At the rMS-RPBEl level, VMo<sub>2</sub> (001) (P2<sub>1</sub>/m) (14.9 Å thick) shows an E<sub>vac</sub> − E<sub>F</sub> of 3.91 eV.
At the PET-MAD-S 1.6 (machine-learned potential) level, neutral interstitial Ca (Ca<sub>i</sub>) in CaYPd<sub>6</sub> (P-6m2) (24-atom supercell, referenced to the pure elements) (remark: doubtful: the cell, or its vacuum, may be too small for this result) shows a formation energy E<sub>f</sub> of 2.94 eV.
According to hybrid DFT (HSE06), Ba substituting for K in KBrF4 (I4/mcm) (1 in 4) has a theoretical maximum bandgap in the neighbourhood of the Fermi energy of 2.554 eV, a theoretical highest occupied to lowest unoccupied eigenvalue gap of 0.000 eV, a net magnetic moment of the simulation cell (spin only) of 1 μ_B and a highest spin magnetic moment among all atomic sites of 0.196 μ_B.
According to DFT-PBEsol, Cu8SnGe (P422) has a theoretical VBM–CBM gap of 0.00 eV.
According to DFT (r2SCAN), Pt<sub>2</sub>Fe<sub>3</sub>Si<sub>2</sub> (C2/m) has a heat of formation of -0.34 eV per atom.
According to DFT-PBEsol, Al<sub>2</sub>Ga<sub>2</sub>PSb<sub>3</sub> (Amm2) has a transverse elastic wave velocity in the polycrystal of 2.595 km s⁻¹ and an elastic-constant Debye temperature T<sub>D</sub> of 288.0 K.
According to hybrid DFT (HSE06), La3IrPt (C2/m) has a theoretical VBM–CBM gap of 0.00 eV.
According to r2SCAN+D3(BJ)-ATM, MgV<sub>2</sub>O<sub>4</sub> (I4<sub>1</sub>/amd) (remark: doubtful: the run may have ended in a false, metastable or unconverged electronic or spin state) has a density of states N(E) averaged over approximately E<sub>F</sub> ± 0.4 eV of 0.448 states/eV per atom.